* Ba4PtSi3 in Pmm2: r²SCAN λ at the reflectance dip 480 nm, reflectance at the dip 39 %
* BaCu2Se2 in I4/mmm: r²SCAN electron density-of-states effective mass 0.54 m0, effective density of states in the conduction band at 300 K 1e+19 cm^-3, energy separation to the next conduction band 0.86 eV, effective mass of a hole (m*_h) 1.3 m0, hole DOS mass m_dh 3.7 m0, effective density of states in the valence band at 300 K 1.8e+20 cm^-3